H-passivated 4H-SiC(000-1), one H on each outermost C, after 4.1 HCl per nm² have been taken up, removal of one surface atom as SiCl3(g), 0.98 nm² cell
functional: HSE06//r2SCAN+rVV10
remark: not checked against measurements; a rebuilt layer, which a real surface needn't reach; an upper bound; on the hexagonally stacked one of this polytype's two terraces
lowest-energy removal cost among the sites examined, any ligands taken off the surface: 3.04 eV

Ir(EtCp)(chd) adsorbed on Ir(100), chd: 1,3-cyclohexadiene
functional: r2SCAN+rVV10//rev-vdW-DF2
remark: the same calculation in rev-vdW-DF2 missed its lab check; an adsorbed state has a lower form, perhaps behind a barrier
adsorbate binding energy (negative = attractive): -1.98 eV
E_form (ref. Ir(s), CH4(g), H2(g)): 13.92 eV

SiH2I at Si-terminated MoSi2(112) (tetragonal polymorph) precovered by 1.8 C6H6 per nm², 1.65 nm² cell
functional: RPBE//rev-vdW-DF2
remark: the same calculation in rev-vdW-DF2 missed its lab check on clean surfaces
formation energy relative to SiH4(g), HI(g) and H2(g): -0.77 eV

amorphous Ga-Zn oxide (Ga:Zn = 5:1), H atom (neighbours Ga at 1.55 Å (which has 3 O); nearest O at 2.47 and 2.66 Å) at an O vacancy holding one H (charge +1; as H on metal; the missing O was bonded to 3 Ga; nearest metals Ga at 1.8 Å, Ga at 2.1 Å, Ga at 2.9 Å, Ga at 3.1 Å and Ga at 3.7 Å)
functional: LAK on r2SCAN geometries
remark: such values missed their lab check, which had only other elements; a learned potential made the glass; includes a lasting rearrangement of the glass
C_Q(²H): 0.078 MHz
asymmetry parameter of the nuclear quadrupole interaction: 0.07

CoAl intermetallic (Pm-3m, No. 221), carbon atoms inserted at random interstitial positions, 11.8 per 100 lattice sites, begun with parallel moments, atoms at rest, averaged over directions
functional: LDA + Kubo-Greenwood on PBEsol geometries
remark: not checked against measurements; a cell changed shape, which a film might not allow; not fully relaxed
single-spin-channel residual resistivity ρ_0 (spin parallel to the initial magnetisation): 280 uOhm cm
residual resistivity ρ_↓ of the spin channel antiparallel to the initial magnetic moments: 360 uOhm cm

the reaction CH3CH2OH* → CH2CH2OH* + H* on Mo(110) precovered with 2.7 CH2CHCH2 per nm², 1.12 nm² cell
functional: harmonic transition-state theory on r2SCAN+rVV10//rev-vdW-DF2
remark: the same calculation in rev-vdW-DF2 missed its lab check on clean surfaces' barriers; any barrier to entering the layer is left out
log10 of the reactive sticking coefficient at 300 °C, neglecting site blocking by the layer: -2.8

bare Si(100), with buckled dimers (p(2×2)), C atom (in C9H17HfN2; bonded to H, 2 C and Hf; one of 5 alike) of the adsorbed product of the step HfCp(NMe2)3 → Hf(C5H5)(NMe2)2* + NMe2*, coverage 0.85 per nm²
functional: r2SCAN ΔSCF on r2SCAN+rVV10 geometries
remark: not checked against measurements; the product may have lower forms
C 1s binding energy shift relative to C bonded to H, 2 C and Hf in gas-phase HfCp(NMe2)3: 0.20 eV

tetragonal (P4mm) PbZr0.5Ti0.5O3(001) sandwiched between short-circuited Pd(001) electrodes, 17 cation planes thick, ending in (Zr,Ti)O2, ordered alloy, fcc Pd strained to fit the film, abrupt single-domain model, planes counted from the interface that the polarization points away from
functional: r2SCAN+rVV10
remark: not checked against measurements
cation ⟨q_Bader⟩ in cation layer 1: 2.39 e
cation ⟨q_Bader⟩ in cation layer 2: 1.41 e
cation ⟨q_Bader⟩ in cation layer 3: 2.46 e
cation ⟨q_Bader⟩ in cation layer 4: 1.40 e
cation ⟨q_Bader⟩ in cation layer 5: 2.46 e
cation ⟨q_Bader⟩ in cation layer 6: 1.40 e

reaction Rh(hfac)(CO)2* → Rh(CO)2* + hfac* on Rh(111) precovered with 11.4 Al per nm², 1.57 nm² cell, hfac: hexafluoroacetylacetonate
functional: rev-vdW-DF2
remark: the layer has a lower arrangement that the search missed; the surface itself rearranges; the search may have missed a lower arrangement of the layer
d_TS(Rh-C), breaking bond: 3.15 angstrom
ν‡ (magnitude of the imaginary frequency, fixed slab): 47 cm⁻¹
net Bader charge of the adsorbate at the transition state: -3.85 e
ΔE_ZPE‡ for the forward reaction: -0.03 eV

SiH2I2 adsorbed on the CO-precovered (3.4 nm⁻²), Co/Si-terminated CoSi(100) surface, 1.17 nm² cell
functional: rev-vdW-DF2
remark: this method missed its lab check on clean surfaces; an adsorbed state may be short-lived
adsorbate binding energy (negative = attractive): -2.37 eV

gallium zinc oxide (amorphous, 1 Ga per 5 Zn), O atom (bonded to 4 Zn; 3.70 Å from the defect) at interstitial H (charge -1; as a hydroxyl; nearest metals Zn at 2.3 Å, Zn at 2.3 Å, Zn at 2.4 Å, Zn at 2.4 Å and Zn at 2.5 Å)
functional: LAK on r2SCAN geometries
remark: such values missed their lab check; a learned potential made the glass; it may ionize in a larger cell; metals trap two of the electrons, and in HSE06 such forms are almost never as stable as charge +1; includes a lasting rearrangement of the glass
¹⁷O QCC (C_Q): -3.41 MHz

Hf(NMe2)4 adsorbed on fluorinated monoclinic ZrO2(001), with 7.5 bridging F per nm², coverage 0.93 per nm², intact
functional: r2SCAN+rVV10
sum of the net atomic Bader charges over the adsorbate: 0.28 e
adsorbate-induced shift of the vacuum level: -1.04 eV

dangling bond on an In atom bonded to two P and one O, close to the interface of In-terminated InP(001) with Al2O3, 0.4 Å into the InP from interface 2, the lower cation-terminated (001) face of InP against Al2O3, total charge 0, reaction: In-H → H in one of that atom's back bonds
functional: HISS + transition-state theory with a kT/h prefactor
remark: one path at one site in one model; the bonds that change differ from those named; not checked against measurements
log10 of the forward rate constant (s⁻¹) from the ZPE-corrected barrier at 125 °C: -3.2
log10 of the forward rate constant (s⁻¹) from the ZPE-corrected barrier at 400 °C: 3.6

monoclinic Ga2O3, chlorine on the oxygen site neighboring sulfur on the oxygen site (ClO–SO), charge +1, on the O site with 3 Ga at 1.84 to 1.94 Å
functional: DFT-r2SCAN
remark: such values missed their lab check
initial-state O 1s BE shift vs. pristine bulk (one atom, 2.4 Å from defect center): 0.28 eV
initial-state O 1s BE shift vs. pristine bulk (one atom, 2.5 Å from defect center): 0.13 eV
initial-state O 1s BE shift vs. pristine bulk (one atom at 2.8 Å from the defect center, lower-valued of 2 distinct environments there): 0.61 eV
initial-state chemical shift of the oxygen 1s binding energy, referenced to the perfect lattice, for the atom with the higher value of 2 distinct kinds lying 2.8 Å from the centre of the defect: 0.71 eV
initial-state O 1s BE shift vs. pristine bulk (one atom, 3.2 Å from defect center): 0.77 eV
initial-state O 1s BE shift vs. pristine bulk (one atom, 3.4 Å from defect center): 0.52 eV

amorphous In-Ga oxide (In:Ga = 1:2), O atom (neighbours Ga at 1.94 Å (which has 5 O), In at 2.20 Å (6 O), In at 2.22 Å (5 O), In at 2.46 Å (5 O); 1.55 Å from the defect) at an O vacancy (charge 0; the missing O was bonded to 2 In and 1 Ga; nearest metals Ga at 1.6 Å, In at 1.7 Å, In at 2.7 Å, In at 2.9 Å and Ga at 3.4 Å), 1 eV broadening, energy scale calibrated to ZnO's measured peak
functional: r2SCAN with a full core hole
remark: such values missed their lab check; a learned potential made the glass
onset energy of the oxygen K-edge NEXAFS spectrum at the 0.25 Mb level: 530.90 eV
O K-edge absorption centroid position in the 528–548 eV window: 538.63 eV
O K-edge XAS peak position (1st of 4 peaks): 531.7 eV
O K-edge XAS peak position (peak 2 of 4): 533.7 eV
O K-edge XAS peak energy E_peak (3rd of 4): 539.3 eV
oxygen K-edge absorption peak energy (4th of 4 peaks): 545.8 eV

GeS2 in the amorphous state, reaction Ge-S + HCl → Ge-Cl + H-S of one molecule with one Ge-S bond, at one 2.27 Å bond picked as typical, with the attacked Ge bonded to 4 S, and the leaving S to 2 Ge at an angle of 82° to the bond, in the product
functional: r2SCAN+rVV10
remark: a learned potential made the glass
d(Ge–S) between the attacked and leaving atoms: 4.02 angstrom
Ge–Cl distance (attacked atom to the molecule's Cl): 2.22 angstrom
d(Cl_molecule–H_transferred): 4.40 angstrom
distance between the leaving S and the transferred H: 1.35 angstrom

α-cristobalite SiO2(101) slab with 4.9 single Si–OH groups per square nanometer of surface, reaction O-Zr(C5H5)(NMe2)2* + H2O2 → O-Zr(C5H5)(NMe2)(OOH)* + HNMe2 (co-reactant's ligand exchange; following O-H* + ZrCp(NMe2)3 → O-Zr(C5H5)(NMe2)2* + HNMe2; the grafted Zr is bonded to one O of the surface), 1.63 nm² cell
functional: HSE06-D3(BJ)//r2SCAN+rVV10
calculated E_LUMO − E_HOMO of the thin slab before the step (surface states counted): 4.97 eV
pre-reaction HOMO level of the slab relative to E_vac: -5.95 eV
vacuum-referenced LUMO level of the slab prior to the reaction: -0.98 eV
calculated thin-slab band gap with surface states for the activated complex: 4.23 eV
calculated HOMO–LUMO gap of the thin slab after reaction (including surface states, any gaseous by-product removed): 5.04 eV
vacuum-referenced highest occupied level of the reacted slab once any volatile product has desorbed: -6.28 eV

SiH2INH2 + NH3 → SiH2(NH2)2 + HI protolysis transition state in the gas phase, singlet path, step 1 of 2
functional: ωB97X-D3(BJ)
H-I internuclear distance for the bond formed in going from reactants to products: 2.78 angstrom
bond order (Mayer) of the H–I bond formed on going from reactants to products: 0.03

sphalerite-type CdTe, chlorine on the tellurium site neighboring indium on the cadmium site (ClTe–InCd), charge 0, atom: Cd with 1 Cl at 2.75 Å and 3 Te at 2.80 to 2.82 Å, 2.8 Å from the defect
functional: r2SCAN ΔSCF
remark: such values missed their lab check, which had only other elements
Cd 3d core-level binding energy shift from the defect-free crystal: 0.28 eV
initial-state term of ΔE_B(Cd 3d) (defective minus perfect crystal): 0.18 eV
final-state contribution to the Cd 3d core-level shift relative to the perfect crystal: 0.10 eV

elementary step CH3CH2I(ad) → CH2CH2I(ad) + H(ad) on acac-modified Ru(0001) (ligand density 2.5 nm⁻²), 1.59 nm² cell, acac: acetylacetonate
functional: RPBE//rev-vdW-DF2
remark: the barrier may be too high, as the path starts above the reactants' lowest state; the clean surface's cell may differ in width; the clean surface's value is doubtful
change in transition-state energy from the clean surface, with both energies relative to the gas: 1.91 eV

the reaction Ni(acac)2* → Ni(acac)* + acac* on Al-terminated NiAl(100), acac: acetylacetonate
functional: optB88-vdW//rev-vdW-DF2
remark: this method puts whole depositions too far uphill
reaction energy for separately adsorbed reactants and products: -0.92 eV

indium gallium zinc oxide (InGaZnO4) (P2/m, No. 10), gallium antisite on the zinc site neighboring lithium on the zinc site (GaZn–LiZn), Ga and Zn ordered in rows, charge +1, spin 1/2, about C1 symmetry
functional: DD-PBE0 on HSE06 geometries
sum of Ga atomic spin populations: -0.02 electrons
sum of In atomic spin populations: 0.00 electrons
sum of Li atomic spin populations: 0.00 electrons
sum of O atomic spin populations: 1.02 electrons
sum of Zn atomic spin populations: 0.00 electrons

RuAl intermetallic (Pm-3m, No. 221), Ta_Ru at the (110) APB, with a shift of 1/2[1-11], after sliding sideways from the ideal structure
functional: PBEsol on r2SCAN geometries
remark: not checked against measurements; the reference site may not be converged
E_seg at the site nearest the fault plane, negative for binding: -0.140 eV
E_seg at the near-fault site favoured by r2SCAN but not by this method, negative for binding: -0.040 eV

single tin atom on the (100) face of copper
functional: transition-state theory on PBEsol with r2SCAN+rVV10's prefactor
remark: the same calculation in r2SCAN+rVV10 missed its lab check on barriers; the prefactor is assumed, and may be tenfold off
site-exchange rate per path with a top-layer atom, 25 °C: 0.0075 s⁻¹
site-exchange rate per path with a top-layer atom, 100 °C: 6.2 s⁻¹
site-exchange rate per path with a top-layer atom, 250 °C: 13000 s⁻¹
site-exchange rate per path with a top-layer atom, 400 °C: 900000 s⁻¹